Q: What does r²SCAN give for orthorhombic Sc6AuIn5 (Cmmm)?
A: The average Bader volume of Sc is 13.2 Å3, the average Bader volume of Au is 30.9 Å3 and the average Bader volume of In is 30.0 Å3.

Q: What does r²SCAN give for TaIrB3 (Cmcm)?
A: The average Bader volume of Ta is 11.2 Å3, the average Bader volume of Ir is 14.4 Å3 and the average Bader volume of B is 7.3 Å3.

Task: estimate the r²SCAN result for tetragonal RaLa2ZnO5 (I4/mcm).
Answer: average Bader volume of Ra 25.6 Å3, average Bader volume of La 17.7 Å3, average Bader volume of Zn 10.8 Å3 and average Bader volume of O 13.9 Å3

Task: estimate the r²SCAN result for cubic ScAuZn2 (F-43m).
Answer: average Bader volume of Sc 10.7 Å3, average Bader volume of Au 24.4 Å3 and average Bader volume of Zn 15.5 Å3

Task: estimate the r²SCAN+U result for monoclinic Tm2CuB4O10 (P21/c).
Answer: average Bader volume of Tm 11.8 Å3, average Bader volume of Cu 8.8 Å3, average Bader volume of B 1.2 Å3 and average Bader volume of O 11.3 Å3

Q: What does r²SCAN give for Sc2CoIn (P4/mmm)?
A: The average Bader volume of Sc is 12.0 Å3, the average Bader volume of Co is 22.8 Å3 and the average Bader volume of In is 29.6 Å3.

Q: What does r²SCAN give for rhombohedral Y8SiSe3S4 (R-3m)?
A: The average Bader volume of Y is 15.7 Å3, the average Bader volume of Si is 32.5 Å3, the average Bader volume of Se is 31.2 Å3 and the average Bader volume of S is 27.9 Å3.

Task: estimate the r²SCAN result for ZrCoZn3 (P21/m).
Answer: average Bader volume of Zr 15.2 Å3, average Bader volume of Co 14.2 Å3 and average Bader volume of Zn 15.5 Å3

Q: What does r²SCAN give for Mg2CoPt9 (P4/mmm)?
A: The average Bader volume of Mg is 4.9 Å3, the average Bader volume of Co is 9.7 Å3 and the average Bader volume of Pt is 17.7 Å3.

Task: estimate the r²SCAN+U result for NiW3(PO4)6 (P1).
Answer: average Bader volume of Ni 8.5 Å3, average Bader volume of W 9.2 Å3, average Bader volume of P 2.8 Å3 and average Bader volume of O 16.0 Å3

Task: estimate the r²SCAN result for Ti3Te (P21/m).
Answer: average Bader volume of Ti 15.2 Å3 and average Bader volume of Te 29.2 Å3

Q: What does r²SCAN give for orthorhombic ZrIrAs (Imm2)?
A: The average Bader volume of Zr is 13.5 Å3, the average Bader volume of Ir is 21.1 Å3 and the average Bader volume of As is 17.5 Å3.

Task: estimate the r²SCAN result for cubic NaBa4Re3O12 (Im-3m).
Answer: average Bader volume of Na 6.6 Å3, average Bader volume of Ba 21.3 Å3, average Bader volume of Re 10.2 Å3 and average Bader volume of O 12.3 Å3

Task: estimate the r²SCAN result for monoclinic ScTi2TaN4 (P2/m).
Answer: average Bader volume of Sc 8.2 Å3, average Bader volume of Ti 8.0 Å3, average Bader volume of Ta 10.8 Å3 and average Bader volume of N 11.6 Å3

Q: What does r²SCAN+rVV10 give for BaAs2S4 (P1)?
A: The average Bader volume of Ba is 28.1 Å3, the average Bader volume of As is 21.1 Å3 and the average Bader volume of S is 29.6 Å3.

Q: What does r²SCAN give for monoclinic Sn3(P2O7)2 (P21/c)?
A: The average Bader volume of Sn is 19.4 Å3, the average Bader volume of P is 2.8 Å3 and the average Bader volume of O is 16.3 Å3.